monoclinic C₁₀H₂₂O₂ (space group P2₁/c) was studied in r2SCAN+rVV10, where its band-gap shift per unit pressure equals 133 meV/GPa, its calculated bandgap volume deformation potential α_V equals -1.76 eV, its calculated direct-gap volume deformation potential a_V equals -2.58 eV and its bulk modulus of elasticity equals 13.3 GPa. tetragonal Hg₄BeSe₅ (space group I4̄) was studied in r2SCAN+rVV10, where its band-gap shift per unit pressure equals 35.8 meV/GPa, its calculated bandgap volume deformation potential α_V equals -2.07 eV, its calculated direct-gap volume deformation potential a_V equals -2.07 eV and its bulk modulus of elasticity equals 57.7 GPa. Experimentally, NaClO3 (P213) has a bulk modulus of 26 GPa (single crystal, 298 K, from single-crystal elastic constants). Within DFT-r2SCAN, cubic sodium chlorate is found to have a band-gap shift per unit pressure of -16.9 meV/GPa, a calculated bandgap volume deformation potential α_V of 0.52 eV, a calculated direct-gap volume deformation potential a_V of 0.52 eV and a bulk modulus of elasticity of 30.6 GPa. monoclinic Sr₃AsP (space group P2₁/c) was studied in r2SCAN+rVV10, where its band-gap shift per unit pressure equals 37.8 meV/GPa, its calculated bandgap volume deformation potential α_V equals -1.38 eV, its calculated direct-gap volume deformation potential a_V equals -1.38 eV and its bulk modulus of elasticity equals 36.6 GPa. trigonal SrSn(AsO₄)₂ (space group P3̄) was studied in DFT-r2SCAN, where its band-gap shift per unit pressure equals 35.6 meV/GPa, its calculated bandgap volume deformation potential α_V equals -1.77 eV, its calculated direct-gap volume deformation potential a_V equals -1.59 eV and its bulk modulus of elasticity equals 49.9 GPa. Within DFT-r2SCAN, cubic barium dysprosium niobate (space group Fm3̄m) (remark: 4f levels left out) is found to have a band-gap shift per unit pressure of 16.1 meV/GPa, a calculated bandgap volume deformation potential α_V of -2.44 eV, a calculated direct-gap volume deformation potential a_V of -2.43 eV and a bulk modulus of elasticity of 151 GPa. monoclinic C₄H₁₁NO₂ (space group P2₁/c) was studied in r2SCAN+rVV10, where its band-gap shift per unit pressure equals 160 meV/GPa, its calculated bandgap volume deformation potential α_V equals -2.10 eV, its calculated direct-gap volume deformation potential a_V equals -2.10 eV and its bulk modulus of elasticity equals 13.2 GPa. Within r2SCAN+rVV10, orthorhombic C₁₂H₁₂CoN₁₀O₂ (space group Aea2) is found to have a band-gap shift per unit pressure of -71.0 meV/GPa, a calculated bandgap volume deformation potential α_V of 1.69 eV, a calculated direct-gap volume deformation potential a_V of 1.55 eV, a log-log slope of magnetic moment versus volume of -0.11 and a bulk modulus of elasticity of 23.7 GPa. hexagonal InGaS₃ (space group P6₁) was studied in DFT-r2SCAN, where its band-gap shift per unit pressure equals 60.8 meV/GPa, its calculated bandgap volume deformation potential α_V equals -1.96 eV, its calculated direct-gap volume deformation potential a_V equals -1.58 eV and its bulk modulus of elasticity equals 32.2 GPa. monoclinic Dy₂(SO₃)₂(SO₄)·2H₂O (space group C2/c) was studied in DFT-r2SCAN (remark: 4f levels left out), where its band-gap shift per unit pressure equals 26.3 meV/GPa, its calculated bandgap volume deformation potential α_V equals -1.63 eV, its calculated direct-gap volume deformation potential a_V equals -1.78 eV and its bulk modulus of elasticity equals 62.2 GPa. Within r2SCAN+rVV10, C12H12N10O10S2Zn (space group P-1) is found to have a band-gap shift per unit pressure of 23.3 meV/GPa, a calculated bandgap volume deformation potential α_V of -0.38 eV, a calculated direct-gap volume deformation potential a_V of -0.47 eV and a bulk modulus of elasticity of 16.2 GPa. monoclinic CaCoP₄O₁₂ (space group C2/c) was studied in r2SCAN+U, where its band-gap shift per unit pressure equals -28.9 meV/GPa, its calculated bandgap volume deformation potential α_V equals 1.47 eV, its calculated direct-gap volume deformation potential a_V equals 1.49 eV, its log-log slope of magnetic moment versus volume equals 0.00 and its bulk modulus of elasticity equals 50.9 GPa. Within DFT-r2SCAN, cubic Cs₂BaOsO₆ (space group Fm3̄m) is found to have a band-gap shift per unit pressure of 7.9 meV/GPa, a calculated bandgap volume deformation potential α_V of -0.55 eV, a calculated direct-gap volume deformation potential a_V of -0.59 eV and a bulk modulus of elasticity of 69.9 GPa. rhombohedral Sr₆YRh(BO₃)₆ (space group R3̄) was studied in DFT-r2SCAN, where its band-gap shift per unit pressure equals 13.6 meV/GPa, its calculated bandgap volume deformation potential α_V equals -1.23 eV, its calculated direct-gap volume deformation potential a_V equals -1.14 eV and its bulk modulus of elasticity equals 90.1 GPa. Within r2SCAN+rVV10, C6H10INO2 (space group P-1) is found to have a band-gap shift per unit pressure of -16.3 meV/GPa, a calculated bandgap volume deformation potential α_V of 0.19 eV, a calculated direct-gap volume deformation potential a_V of 0.21 eV and a bulk modulus of elasticity of 11.6 GPa. Within r2SCAN+rVV10, monoclinic dithallium triselenide (space group C2/c) is found to have a band-gap shift per unit pressure of -14.2 meV/GPa, a calculated bandgap volume deformation potential α_V of 0.39 eV, a calculated direct-gap volume deformation potential a_V of 1.33 eV and a bulk modulus of elasticity of 27.4 GPa. orthorhombic ZnTaNbO₆ (space group P2₁2₁2) was studied in DFT-r2SCAN, where its band-gap shift per unit pressure equals -10.0 meV/GPa, its calculated bandgap volume deformation potential α_V equals 1.61 eV, its calculated direct-gap volume deformation potential a_V equals 1.29 eV and its bulk modulus of elasticity equals 161 GPa. Within DFT-r2SCAN, orthorhombic copper cadmium germanium selenide is found to have a band-gap shift per unit pressure of 52.5 meV/GPa, a calculated bandgap volume deformation potential α_V of -3.32 eV, a calculated direct-gap volume deformation potential a_V of -3.32 eV and a bulk modulus of elasticity of 63.1 GPa. RhPSe (space group Pmn21) was studied in DFT-r2SCAN, where its band-gap shift per unit pressure equals 12.4 meV/GPa, its calculated bandgap volume deformation potential α_V equals -1.91 eV, its calculated direct-gap volume deformation potential a_V equals 0.04 eV and its bulk modulus of elasticity equals 154 GPa. tetragonal lithium tetrathioantimonate (space group I4̄2m) was studied in DFT-r2SCAN, where its band-gap shift per unit pressure equals -1.6 meV/GPa, its calculated bandgap volume deformation potential α_V equals 0.05 eV, its calculated direct-gap volume deformation potential a_V equals -0.83 eV and its bulk modulus of elasticity equals 31.4 GPa. monoclinic KLaGeS₄ (space group P2₁) was studied in r2SCAN+rVV10, where its band-gap shift per unit pressure equals -96.5 meV/GPa, its calculated bandgap volume deformation potential α_V equals 2.34 eV, its calculated direct-gap volume deformation potential a_V equals 1.03 eV and its bulk modulus of elasticity equals 24.2 GPa. monoclinic C₂₇H₁₈Br₂ (space group C2) was studied in r2SCAN+rVV10, where its band-gap shift per unit pressure equals -165 meV/GPa, its calculated bandgap volume deformation potential α_V equals 1.54 eV, its calculated direct-gap volume deformation potential a_V equals 1.56 eV and its bulk modulus of elasticity equals 9.3 GPa. Within r2SCAN+rVV10, orthorhombic Ca₄BiNSe (space group Cmcm) is found to have a band-gap shift per unit pressure of -44.4 meV/GPa, a calculated bandgap volume deformation potential α_V of 2.31 eV, a calculated direct-gap volume deformation potential a_V of 1.92 eV and a bulk modulus of elasticity of 52.2 GPa. Within DFT-r2SCAN, monoclinic CoAsP (space group P2₁/c) is found to have a band-gap shift per unit pressure of 0.5 meV/GPa, a calculated bandgap volume deformation potential α_V of -0.07 eV, a calculated direct-gap volume deformation potential a_V of 0.26 eV and a bulk modulus of elasticity of 157 GPa.